Calculated properties

formula, system, method, remark, result
gaseous AsH(NH2)⁺, "singlet, cation of: amidohydridoarsenic", ωB97X-D3(BJ), -, ZPVE 0.948 eV; harmonic frequency of the softest vibrational mode 749 cm-1; highest harmonic vibrational frequency 3636 cm-1
amorphous In-Ga-Zn oxide (In:Ga:Zn = 5:1:3), "O atom (neighbours Zn at 1.91 Å (which has 4 O), Zn at 1.99 Å (5 O), In at 2.13 Å (5 O), Zn at 2.35 Å (5 O)), defect-free, quenched sample 2", DFT-r2SCAN, not checked against measurements; a learned potential made the glass, initial-state O 1s core-level binding energy shift relative to the O average in the defect-free film -0.10 eV
gaseous nHexNH2, name: hexylamine, PBE0-D3(BJ)//ωB97X-D3(BJ), -, vertical ionization potential 9.13 eV; adiabatic ionization potential 8.28 eV
"Al2O3 (amorphous, 7.2 surface OH per nm²)", "F atom (in a molecule with no bond to the surface; bonded to C; one of 3 alike) of intact adsorbed CF3COOH, coverage 0.90 per nm²", r²SCAN ΔSCF on r²SCAN+rVV10 geometries, "its lab check passed, but had no case like this; one small patch, and a learned potential made the glass; the surface is metastable, as it has a lower form; at best metastable, as a reacted form is lower", "F 1s core-level binding energy (CLBE, from the surface's pre-adsorption vacuum level, aligned to one measured peak) 693.59 eV"